Simulation summary

Task: estimate the r2SCAN shifted to the HSE06 gap result for edgarbaileyite (Hg6Si2O7).
Answer: refractive index at 589 nm (along b) 2.23, refractive index at 589 nm (at 4° from c) 2.31 and refractive index at 589 nm (nearly perpendicular to the bc plane) 2.70
Measurements on Hg6Si2O7 (C2/m) find a refractive index of 2.58 (at 589 nm, greatest principal value).

Q: What does r2SCAN meta-GGA give for orthorhombic Ca3YS4 in Pmmm, No. 47?
A: The colour CIELAB (L*) is 29, the colour CIELAB (a*) is -4, the colour CIELAB (b*) is -16 and the colour CIELAB (C*) is 17.